DFT results

wurtzite Al0.67Sc0.33N doped with 8.33% Y on the cation sites, (0001) thin film under +3% biaxial strain, one quasirandom Al28Sc16Y4N48 supercell, monodomain state by r2SCAN (remark: not checked against measurements; functionals disagree widely) → piezoelectric coefficient e33 3.62 C m⁻²
reaction Ru(dmbd)* → Ru* + dmbd* on Ru(10-15), dmbd: 2,3-dimethylbutadiene by RPBE//rev-vdW-DF2 (remark: this method puts whole depositions too far uphill) → energy change of the surface reaction, each species adsorbed on its own -0.29 eV
the gas-phase addition WOCl4 + BCl3 → W(BCl2O)Cl5 by ωB97X-D3(BJ) → entropy of the singlet transition state for step 1 of 2 relative to the separated reactants at 298 K and 1 bar -169.6 J/(mol K), ZPE contribution to ΔH‡ referenced to infinitely separated reactants (singlet channel, step 1 of 2) 0.9 kJ mol⁻¹
Al in place of one Si atom 4.5 Å below the Si-terminated CoSi2(111) surface by rev-vdW-DF2 (remark: this method missed its lab check on pure metals; the thin clean slab is slightly more stable with its upper planes slid) → substitutional energy of Al at the Si site (μ_Al and μ_Si from the pure solids) 0.09 eV, segregation energy ΔE_seg referenced to a like site 6.1 Å beneath the surface (negative values favour this site) 0.00 eV
bare bixbyite Y2O3(111), reaction YCl3(py)* + 3 H* (on O) → Y vacancy holding 3 H + YCl3(py)(g) (py = pyridine) at a top Y atom (originally bonded to 5 O), 1.94 nm² cell by RPBE//r²SCAN+rVV10 (remark: not checked against measurements; a state may be metastable) → energy to desorb the etch product 2.79 eV
Ag solute at the Σ13 (431)/[-111] symmetrical tilt grain boundary of bcc Mo, A = 1.01 nm² per solute by r2SCAN (remark: not checked against measurements) → energy change on moving the solute from a substitutional site in bulk Mo to its most stable site on either fracture surface -2.31 eV
CaPdIn2 (Cmcm, #63), r²SCAN geometry, a < c < b setting by LAK + Boltzmann transport with a constant mean free path (remark: the same calculation in r2SCAN missed its lab check) → apparent carrier concentration from the magnitude of the mean Hall coefficient at 295 K 7.07 ×10²² cm⁻³, μ_H/λ at 295 K (mean free path λ in nm) 0.562 cm² V⁻¹ s⁻¹
cuprite (Cu2O), interstitial hydrogen atom by r²SCAN with HSE06 band edges → ZPL energy for electron capture by the +1 charge state 1.15 eV, Franck–Condon shift for electron capture at charge +1 0.08 eV, emission FWHM at 300 K for electron capture in charge state +1 0.15 eV